DFT results

formula  symmetry  method  magnetic moment [μ_B/atom]
Hf6PtAlSb  P-6  DFT (r2SCAN)  0.00